compound & symmetry & case & method & remark & result \\
\hline
zinc-blende AlP & F-43m & interstitial Fe & r²SCAN with HSE06 band edges & a lower state may be missing; less sure for a partly filled d or f shell & transition level above valence band (+2/+1) 0.62 eV; transition level below conduction band (+2/+1) 1.67 eV; transition level above valence band (+1/0) 1.69 eV; transition level below conduction band (+1/0) 0.59 eV \\
A-type La2O3 & - & Mn atom occupying a La lattice site, net magnetization 3 μB (q = +1), 4 μB (q = 0), metastable geometry for q = +1 & DD-r²SCAN & one charge is never the lowest (negative U); may be a broken-symmetry spin state; the host itself traps this carrier about as well & transition level above valence band (+1/0) 1.18 eV; transition level below conduction band (+1/0) 4.86 eV \\
sapphire (Al2O3) & - & Os atom occupying an Al lattice site, spin-polarized, total moment 1 μB at charge state 0 and 0 μB at charge state -1 & HISS & this method missed its lab check & transition level above valence band (0/-1) 5.62 eV; transition level below conduction band (0/-1) 3.82 eV \\
cubic SrTiO3 & Pm-3m & Cr in an interstitial position & HSE & a lower state may be missing; less sure for a partly filled d or f shell; a charge may not be stable; the host's gap is unsure; this method missed its lab check & transition level above valence band (+4/+3) 1.41 eV; transition level below conduction band (+4/+3) 1.92 eV; transition level above valence band (+3/+2) 1.63 eV; transition level below conduction band (+3/+2) 1.70 eV \\
Cu adatom on free-standing monolayer 2H-MoS2 & - & - & r²SCAN+rVV10 & depends on the cell's size; the carrier is lower when delocalised; such values missed their lab check & transition level above valence band (0/-1) 2.19 eV; transition level below conduction band (0/-1) -0.42 eV; transition level relative to the vacuum level (0/-1) -3.97 eV \\
hexagonal GaN & - & Ti in an interstitial position, ground-state configuration in each charge state & HSE & not checked against measurements & transition level above valence band (+3/+2) 1.90 eV; pressure coefficient of the transition level's height above the valence band (+3/+2) -13 meV/GPa; pressure coefficient of the transition level's depth below the conduction band (+3/+2) 51 meV/GPa \\
m-HfO2 & - & F–H complex (F_i–H_i), net magnetization 1 μB (q = -1), 0 μB (q = -2), metastable geometry for q = -2 & HSE & one charge is never the lowest (negative U); the pair isn't bound at some charges; one charge would lose its carrier to a band & transition level above valence band (-1/-2) 5.80 eV; transition level below conduction band (-1/-2) -0.08 eV \\
4H-SiC & P63mc & interstitial Au & DD-RSH-CAM & a lower state may be missing; spin-orbit coupling matters here, and is left out; less sure for a partly filled d or f shell; a charge may not be stable; the guest may have taken a host atom's site; this method missed its lab check & transition level above valence band (+3/+2) 0.02 eV; transition level below conduction band (+3/+2) 3.31 eV \\
tetragonal perovskite BaTiO3 & - & Co atom occupying a Ba lattice site & DD-RSH-CAM & the perfect host is probably unstable at 0 K; less sure for a partly filled d or f shell; this method missed its lab check & transition level above valence band (+1/0) 1.48 eV; transition level below conduction band (+1/0) 2.87 eV; transition level above valence band (0/-1) 3.72 eV; transition level below conduction band (0/-1) 0.63 eV \\
interstitial Cu atom in fluorinated silicate glass (SiOF) containing 7% F & - & most stable site in each amorphous cell, cell-averaged & PBEsol on r²SCAN geometries & not checked against measurements; the glass is a bond-switching model; inside a band & transition level above valence band (+2/+1) -0.25 eV \\
cubic C & Fd-3m & O–O complex (O_C–O_C), ground-state configuration in each charge state & r²SCAN & the spin is unsure & transition level above valence band (+1/0) 1.53 eV; pressure coefficient of the transition level's height above the valence band (+1/0) 10 meV/GPa; pressure coefficient of the transition level's depth below the conduction band (+1/0) -5 meV/GPa \\
alpha-quartz SiO2 & P3221 & B on Si's site next to B on Si's site, in its lowest form at each charge & HSE & the pair may not be bound; not checked against measurements & transition level above valence band (-1/-2) 3.93 eV; pressure coefficient of the transition level's height above the valence band (-1/-2) -16 meV/GPa; pressure coefficient of the transition level's depth below the conduction band (-1/-2) 121 meV/GPa \\
Sn substituting for S in free-standing monolayer 1T-HfS2 & - & - & r²SCAN+rVV10+SOC & a shallow level, mostly set by the cell's size; depends on the cell's size; such values missed their lab check & transition level above valence band (+2/+1) 0.98 eV; transition level below conduction band (+2/+1) 0.58 eV; transition level relative to the vacuum level (+2/+1) -5.66 eV \\
monoclinic ScAl7N8 (scandium aluminum nitride) & Cm & Na atom occupying an Al lattice site, ordered alloy, Wyckoff position 2a, coordinated by 4 N at an average distance of 1.91 Å & HSE & a lower state may be missing; a charge may not be stable; the host's gap may be too narrow & transition level above valence band (-1/-2) 1.74 eV; transition level below conduction band (-1/-2) 3.64 eV \\
titanium atom replacing tungsten in a free-standing 2H-WSe2 monolayer & - & - & dielectric-dependent range-separated hybrid r²SCAN & such values missed their lab check & transition level above valence band (+1/0) 0.20 eV; transition level below conduction band (+1/0) 2.38 eV; transition level relative to the vacuum level (+1/0) -5.57 eV; transition level above valence band (0/-1) 1.04 eV; transition level below conduction band (0/-1) 1.54 eV; transition level relative to the vacuum level (0/-1) -4.73 eV \\
free-standing 2H-MoSe2 monolayer containing Hf_Mo beside V_Se & - & - & dielectric-dependent range-separated hybrid r²SCAN & such values missed their lab check & transition level above valence band (+1/0) 0.18 eV; transition level below conduction band (+1/0) 2.26 eV; transition level relative to the vacuum level (+1/0) -5.81 eV; transition level above valence band (0/-1) 1.01 eV; transition level below conduction band (0/-1) 1.43 eV; transition level relative to the vacuum level (0/-1) -4.98 eV \\
GeSi3 & P-4m2 & interstitial Zn, an ordered alloy & HSE & a charge may not be stable; a lower state may be missing; this method missed its lab check & transition level above valence band (+2/+1) 0.22 eV; transition level below conduction band (+2/+1) 0.70 eV \\
rhombohedral Sb2Te3 & R-3m & Si in an interstitial position & DD-RSH-CAM + a hydrogenic model with r²SCAN's band mass & an unsure finite-size correction; a lower state may be missing; spin-orbit coupling matters here, and is left out; this method missed its lab check & transition level above valence band (+2/+1) 0.28 eV; transition level below conduction band (+2/+1) 0.00 eV; transition level above valence band (+1/0) 0.28 eV; transition level below conduction band (+1/0) 0.00 eV \\
diamond cubic Si & Fd-3m & B on Si's site next to interstitial Cr, in its lowest form at each charge & r²SCAN & one charge would lose its carrier to a band & transition level above valence band (+1/0) -0.05 eV; pressure coefficient of the transition level's height above the valence band (+1/0) -2 meV/GPa; pressure coefficient of the transition level's depth below the conduction band (+1/0) -16 meV/GPa \\
bixbyite In2O3 & - & Ru atom occupying an In lattice site, ground-state configuration in each charge state & HSE & not checked against measurements & transition level above valence band (+2/+1) 1.32 eV; pressure coefficient of the transition level's height above the valence band (+2/+1) -10 meV/GPa; pressure coefficient of the transition level's depth below the conduction band (+2/+1) 47 meV/GPa \\
monoclinic InGaZnO4 (indium gallium zinc oxide) & P2/m & oxygen–zinc divacancy (V_O–V_Zn), ordered-cation model, ground-state structure for each q & HSE & one charge is only metastable; not checked against measurements & transition level above valence band (+2/+1) 0.91 eV; pressure coefficient of the transition level's height above the valence band (+2/+1) -12 meV/GPa; pressure coefficient of the transition level's depth below the conduction band (+2/+1) 35 meV/GPa \\
CuAu-I GaAlAs2 & - & Au in an interstitial position, atomically ordered alloy & r²SCAN with HSE06 band edges & a lower state may be missing; spin-orbit coupling matters here, and is left out; less sure for a partly filled d or f shell & transition level above valence band (+1/-1) 1.28 eV; transition level below conduction band (+1/-1) 0.57 eV \\
Si2ON2 & Cmc21 & Ge on Si's site & r²SCAN with HSE06 band edges & the host's gap may be too narrow & transition level above valence band (0/-2) 5.28 eV; transition level below conduction band (0/-2) 1.33 eV \\
anatase TiO2 & - & Sr atom occupying a Ti lattice site & r²SCAN with HSE06 band edges & the host's gap is unsure; the carriers probably lie mostly on the host's atoms & transition level above valence band (0/-2) 1.48 eV; transition level below conduction band (0/-2) 2.16 eV \\
P on S's site in free-standing monolayer 1T-SnS2 & - & - & r²SCAN+rVV10+SOC & such values missed their lab check & transition level above valence band (+2/+1) -0.33 eV; transition level below conduction band (+2/+1) 2.29 eV; transition level relative to the vacuum level (+2/+1) -7.44 eV; transition level above valence band (+1/-1) 0.91 eV; transition level below conduction band (+1/-1) 1.04 eV; transition level relative to the vacuum level (+1/-1) -6.20 eV \\
ZrO2 & P42/nmc & interstitial Mo & DD-RSH-CAM & a lower state may be missing; less sure for a partly filled d or f shell; a charge may not be stable; this method missed its lab check & transition level above valence band (+4/+3) 3.13 eV; transition level below conduction band (+4/+3) 3.53 eV; transition level above valence band (+3/+2) 3.33 eV; transition level below conduction band (+3/+2) 3.34 eV \\
an extra Mo atom in hydrogenated amorphous silicon nitride (SiN:H) with 20% H & - & mean over cells' lowest sites & r²SCAN & not checked against measurements; the glass is a bond-switching model; the guest binds to a flaw of the glass in some cells; charge or spin leaves the guest in some cells; inside a band & transition level above valence band (+4/+3) -0.53 eV \\
CH at an tellurium site in freestanding monolayer 2H-MoTe2 & - & - & r²SCAN+rVV10+SOC & a carrier spreads over the cell; such values missed their lab check & transition level above valence band (+1/0) -0.76 eV; transition level below conduction band (+1/0) 1.80 eV; transition level relative to the vacuum level (+1/0) -5.71 eV; transition level above valence band (0/-1) 0.29 eV; transition level below conduction band (0/-1) 0.75 eV; transition level relative to the vacuum level (0/-1) -4.66 eV \\
cubic BAs & F-43m & Se on As's site & HSE & a less sure level; may be too deep; this method missed its lab check & transition level above valence band (+1/0) 1.80 eV; transition level below conduction band (+1/0) 0.02 eV \\
Ge4Se3S & P-1 & F on Se's site, an ordered alloy, on the 2i site with 3 Ge neighbours at a mean 2.57 Å & DD-RSH-CAM & this method missed its lab check & transition level above valence band (+1/-1) 0.93 eV; transition level below conduction band (+1/-1) 0.49 eV \\
wurtzite AlN & P63mc & vacancy of Al, net spin 3 μB at charge 0 and 2 μB at charge -1 & HSE & - & transition level above valence band (0/-1) 2.00 eV; transition level below conduction band (0/-1) 3.59 eV \\
C-type Y2O3 & - & N atom occupying an O lattice site, ground-state configuration in each charge state & HSE & not checked against measurements & transition level above valence band (0/-1) 2.44 eV; pressure coefficient of the transition level's height above the valence band (0/-1) 7 meV/GPa; pressure coefficient of the transition level's depth below the conduction band (0/-1) 22 meV/GPa \\